Simulation summary

## ZrV3Co2 in Fmm2
r²SCAN-L results
remark: doubtful: it includes the strain energy of another functional's geometry
mixing energy relative to V2Co and Zr2Co in the I4/mcm structure: 77.42 meV/atom

## orthorhombic ZrVCo in No. 74
r2SCAN results
remark: doubtful: the cell and its end members may not have kept one structure
mixing energy relative to V2Co and Zr2Co in the I4/mcm structure: -66.59 meV/atom